First-principles data

PBEsol predicts that Ir6Cd3Al2Ga [#65] has a formation energy from the elements of -0.3 eV/atom.
PBEsol gives Sr2MgPbTe4 [#10] a formation energy from the elements of -1.1 eV/atom.
PBEsol gives HfGeSi2O8 [#71] a formation energy from the elements of -2.6 eV/atom.
LDA gives Fe6Co3SiGe2 [C2/m] (remark: doubtful: it includes the strain energy of another functional's geometry) a formation energy from the elements of -0.1 eV/atom.
r2SCAN predicts that GaAl2As3 [C2221] has a formation energy from the elements of -0.6 eV/atom.
r2SCAN predicts that MnInNO [#26] (remark: not the ground state) has a formation energy from the elements of -0.9 eV/atom.
SCAN predicts that BaAuZn2Si [I4mm] (remark: doubtful: it includes the strain energy of another functional's geometry) has a formation energy from the elements of -0.5 eV/atom.
r2SCAN gives BaScAgSe3 [#63] a formation energy from the elements of -1.7 eV/atom.